Calculated properties

amorphous InGaZnO4 of low density (4.75 g/cm³), Ga atom (bonded to 4 O; 2.44 Å from the defect) at an O vacancy holding two H (charge +2; as one H on metal and a hydroxyl; the missing O was bonded to 2 In and 1 Ga; nearest metals Ga at 1.7 Å, In at 2.0 Å, In at 2.4 Å, Ga at 3.3 Å and Zn at 3.8 Å) by LAK on r2SCAN geometries (remark: such values missed their lab check; a learned potential made the glass) -> NQCC C_Q for Ga-71 21.5 MHz
amorphous Ga2O3, Ga atom (bonded to 4 O; 3.51 Å from the defect) at interstitial H (charge -1; as a hydroxyl; nearest metals Ga at 2.4 Å, Ga at 2.4 Å, Ga at 2.8 Å, Ga at 3.2 Å and Ga at 3.4 Å) by r2SCAN (remark: such values missed their lab check; a learned potential made the glass; metals trap two of the electrons, and in HSE06 such forms are almost never as stable as charge +1; includes a lasting rearrangement of the glass; the sign means little, as η is near 1) -> NQCC C_Q for Ga-71 -13.0 MHz, quadrupolar asymmetry 0.97